Relaxed structures from a DFT study of SiO2 (P42/mnm); rutile-type structure, in tension along [110]

They can include metastable forms, forms that only their symmetry keeps from distorting, and reference structures, such as a clean host or a free molecule. Many lattices were held, and may come from another functional.

The crystal (SiO2), relaxed in r2SCAN with its tensile strain held at 1% and its other strains free:
{"group": "Cmmm", "cell": {"a": 5.925, "b": 5.979, "c": 2.662}, "sites": [["O", "4h", 0.1933, 0, 0.5], ["O", "4i", 0, 0.3069, 0], ["Si", "2a", 0, 0, 0], ["Si", "2c", 0, 0.5, 0.5]]}

The crystal (SiO2), relaxed in r2SCAN with its tensile strain held at 2.5% and its other strains free:
{"group": "Cmmm", "cell": {"a": 5.934, "b": 6.068, "c": 2.652}, "sites": [["O", "4h", 0.1926, 0, 0.5], ["O", "4i", 0, 0.3083, 0], ["Si", "2a", 0, 0, 0], ["Si", "2c", 0, 0.5, 0.5]]}

The crystal (SiO2), relaxed in r2SCAN with its tensile strain held at 5% and its other strains free:
{"group": "Cmmm", "cell": {"a": 5.95, "b": 6.216, "c": 2.637}, "sites": [["O", "4h", 0.1911, 0, 0.5], ["O", "4i", 0, 0.3109, 0], ["Si", "2a", 0, 0, 0], ["Si", "2c", 0, 0.5, 0.5]]}

The crystal (SiO2), relaxed in r2SCAN with its tensile strain held at 7.5% and its other strains free:
{"group": "Cmmm", "cell": {"a": 5.973, "b": 6.364, "c": 2.622}, "sites": [["O", "4h", 0.1897, 0, 0.5], ["O", "4i", 0, 0.3142, 0], ["Si", "2a", 0, 0, 0], ["Si", "2c", 0, 0.5, 0.5]]}

The crystal (SiO2), relaxed in r2SCAN with its tensile strain held at 10% and its other strains free:
{"group": "Cmmm", "cell": {"a": 6.0, "b": 6.512, "c": 2.608}, "sites": [["O", "4h", 0.1882, 0, 0.5], ["O", "4i", 0, 0.3181, 0], ["Si", "2a", 0, 0, 0], ["Si", "2c", 0, 0.5, 0.5]]}

The crystal (SiO2), relaxed in r2SCAN with its tensile strain held at 12.5% and its other strains free:
{"group": "Cmmm", "cell": {"a": 6.033, "b": 6.66, "c": 2.597}, "sites": [["O", "4h", 0.1867, 0, 0.5], ["O", "4i", 0, 0.3221, 0], ["Si", "2a", 0, 0, 0], ["Si", "2c", 0, 0.5, 0.5]]}

The crystal (SiO2), relaxed in r2SCAN with its tensile strain held at 17.5% and its other strains free:
{"group": "Cmmm", "cell": {"a": 6.104, "b": 6.956, "c": 2.577}, "sites": [["O", "4h", 0.1838, 0, 0.5], ["O", "4i", 0, 0.3303, 0], ["Si", "2a", 0, 0, 0], ["Si", "2c", 0, 0.5, 0.5]]}

The crystal (SiO2), relaxed in r2SCAN with its tensile strain held at 20% and its other strains free:
{"group": "Cmmm", "cell": {"a": 6.141, "b": 7.104, "c": 2.569}, "sites": [["O", "4h", 0.1824, 0, 0.5], ["O", "4i", 0, 0.3343, 0], ["Si", "2a", 0, 0, 0], ["Si", "2c", 0, 0.5, 0.5]]}

The crystal (SiO2), relaxed in r2SCAN with its tensile strain held at 15% and its other strains free:
{"group": "Cmmm", "cell": {"a": 6.067, "b": 6.808, "c": 2.586}, "sites": [["O", "4h", 0.1852, 0, 0.5], ["O", "4i", 0, 0.3261, 0], ["Si", "2a", 0, 0, 0], ["Si", "2c", 0, 0.5, 0.5]]}

The crystal (SiO2), relaxed in PBEsol with its tensile strain held at 1% and its other strains free:
{"group": "Cmmm", "cell": {"a": 5.941, "b": 5.995, "c": 2.674}, "sites": [["O", "4h", 0.1935, 0, 0.5], ["O", "4i", 0, 0.3067, 0], ["Si", "2a", 0, 0, 0], ["Si", "2c", 0, 0.5, 0.5]]}

The crystal (SiO2), relaxed in PBEsol with its tensile strain held at 2.5% and its other strains free:
{"group": "Cmmm", "cell": {"a": 5.95, "b": 6.084, "c": 2.663}, "sites": [["O", "4h", 0.1928, 0, 0.5], ["O", "4i", 0, 0.308, 0], ["Si", "2a", 0, 0, 0], ["Si", "2c", 0, 0.5, 0.5]]}

The crystal (SiO2), relaxed in PBEsol with its tensile strain held at 5% and its other strains free:
{"group": "Cmmm", "cell": {"a": 5.968, "b": 6.233, "c": 2.647}, "sites": [["O", "4h", 0.1914, 0, 0.5], ["O", "4i", 0, 0.3106, 0], ["Si", "2a", 0, 0, 0], ["Si", "2c", 0, 0.5, 0.5]]}

The crystal (SiO2), relaxed in PBEsol with its tensile strain held at 7.5% and its other strains free:
{"group": "Cmmm", "cell": {"a": 5.991, "b": 6.381, "c": 2.633}, "sites": [["O", "4h", 0.1901, 0, 0.5], ["O", "4i", 0, 0.3138, 0], ["Si", "2a", 0, 0, 0], ["Si", "2c", 0, 0.5, 0.5]]}

The crystal (SiO2), relaxed in PBEsol with its tensile strain held at 10% and its other strains free:
{"group": "Cmmm", "cell": {"a": 6.018, "b": 6.529, "c": 2.619}, "sites": [["O", "4h", 0.1886, 0, 0.5], ["O", "4i", 0, 0.3175, 0], ["Si", "2a", 0, 0, 0], ["Si", "2c", 0, 0.5, 0.5]]}

The crystal (SiO2), relaxed in PBEsol with its tensile strain held at 12.5% and its other strains free:
{"group": "Cmmm", "cell": {"a": 6.051, "b": 6.678, "c": 2.608}, "sites": [["O", "4h", 0.1872, 0, 0.5], ["O", "4i", 0, 0.3215, 0], ["Si", "2a", 0, 0, 0], ["Si", "2c", 0, 0.5, 0.5]]}

The crystal (SiO2), relaxed in PBEsol with its tensile strain held at 17.5% and its other strains free:
{"group": "Cmmm", "cell": {"a": 6.122, "b": 6.975, "c": 2.588}, "sites": [["O", "4h", 0.1845, 0, 0.5], ["O", "4i", 0, 0.3296, 0], ["Si", "2a", 0, 0, 0], ["Si", "2c", 0, 0.5, 0.5]]}

The crystal (SiO2), relaxed in PBEsol with its tensile strain held at 20% and its other strains free:
{"group": "Cmmm", "cell": {"a": 6.157, "b": 7.123, "c": 2.58}, "sites": [["O", "4h", 0.1832, 0, 0.5], ["O", "4i", 0, 0.3335, 0], ["Si", "2a", 0, 0, 0], ["Si", "2c", 0, 0.5, 0.5]]}

The crystal (SiO2), relaxed in PBEsol with its tensile strain held at 15% and its other strains free:
{"group": "Cmmm", "cell": {"a": 6.085, "b": 6.826, "c": 2.597}, "sites": [["O", "4h", 0.1858, 0, 0.5], ["O", "4i", 0, 0.3254, 0], ["Si", "2a", 0, 0, 0], ["Si", "2c", 0, 0.5, 0.5]]}

The crystal (SiO2), relaxed in RPBE with its tensile strain held at 1% and its other strains free:
{"group": "Cmmm", "cell": {"a": 6.05, "b": 6.101, "c": 2.69}, "sites": [["O", "4h", 0.1916, 0, 0.5], ["O", "4i", 0, 0.3088, 0], ["Si", "2a", 0, 0, 0], ["Si", "2c", 0, 0.5, 0.5]]}

The crystal (SiO2), relaxed in RPBE with its tensile strain held at 2.5% and its other strains free:
{"group": "Cmmm", "cell": {"a": 6.065, "b": 6.192, "c": 2.679}, "sites": [["O", "4h", 0.1906, 0, 0.5], ["O", "4i", 0, 0.3104, 0], ["Si", "2a", 0, 0, 0], ["Si", "2c", 0, 0.5, 0.5]]}

The crystal (SiO2), relaxed in RPBE with its tensile strain held at 5% and its other strains free:
{"group": "Cmmm", "cell": {"a": 6.094, "b": 6.343, "c": 2.662}, "sites": [["O", "4h", 0.1889, 0, 0.5], ["O", "4i", 0, 0.3135, 0], ["Si", "2a", 0, 0, 0], ["Si", "2c", 0, 0.5, 0.5]]}

The crystal (SiO2), relaxed in RPBE with its tensile strain held at 7.5% and its other strains free:
{"group": "Cmmm", "cell": {"a": 6.131, "b": 6.494, "c": 2.646}, "sites": [["O", "4h", 0.1872, 0, 0.5], ["O", "4i", 0, 0.3173, 0], ["Si", "2a", 0, 0, 0], ["Si", "2c", 0, 0.5, 0.5]]}

The crystal (SiO2), relaxed in RPBE with its tensile strain held at 10% and its other strains free:
{"group": "Cmmm", "cell": {"a": 6.174, "b": 6.645, "c": 2.632}, "sites": [["O", "4h", 0.1853, 0, 0.5], ["O", "4i", 0, 0.3213, 0], ["Si", "2a", 0, 0, 0], ["Si", "2c", 0, 0.5, 0.5]]}

The crystal (SiO2), relaxed in RPBE with its tensile strain held at 11.25% and its other strains free:
{"group": "Cmmm", "cell": {"a": 6.196, "b": 6.72, "c": 2.626}, "sites": [["O", "4h", 0.1845, 0, 0.5], ["O", "4i", 0, 0.3231, 0], ["Si", "2a", 0, 0, 0], ["Si", "2c", 0, 0.5, 0.5]]}

The crystal (SiO2), relaxed in RPBE with its tensile strain held at 15% and its other strains free:
{"group": "Cmmm", "cell": {"a": 6.271, "b": 6.947, "c": 2.609}, "sites": [["O", "4h", 0.1817, 0, 0.5], ["O", "4i", 0, 0.3293, 0], ["Si", "2a", 0, 0, 0], ["Si", "2c", 0, 0.5, 0.5]]}

The crystal (SiO2), relaxed in RPBE with its tensile strain held at 17.5% and its other strains free:
{"group": "Cmmm", "cell": {"a": 6.324, "b": 7.098, "c": 2.599}, "sites": [["O", "4h", 0.18, 0, 0.5], ["O", "4i", 0, 0.3335, 0], ["Si", "2a", 0, 0, 0], ["Si", "2c", 0, 0.5, 0.5]]}

The crystal (SiO2), relaxed in RPBE with its tensile strain held at 12.5% and its other strains free:
{"group": "Cmmm", "cell": {"a": 6.22, "b": 6.796, "c": 2.62}, "sites": [["O", "4h", 0.1836, 0, 0.5], ["O", "4i", 0, 0.3252, 0], ["Si", "2a", 0, 0, 0], ["Si", "2c", 0, 0.5, 0.5]]}
